Simulation summary

* Sr7LaTi2V6O24 (space group Amm2): r2SCAN volume 11.6 Å3/atom
* CoInSn2 (space group P2_1/m): r2SCAN volume 21.6 Å3/atom
* K4TiSiF12 (space group P-3m1): r2SCAN volume 13.8 Å3/atom
* Ca3MoO5 (space group P-1): r2SCAN volume 13.6 Å3/atom
* Ru3Pt3Ga (space group P1): r2SCAN volume 14.6 Å3/atom
* Y2Cu2MgS5 (space group Cmcm): r2SCAN+rVV10 volume 20.4 Å3/atom
* TiO(NO3)2 (space group P-421c): r2SCAN+rVV10 volume 11.8 Å3/atom
* Sc2AlN3 (space group Pmn2_1): r2SCAN volume 11.2 Å3/atom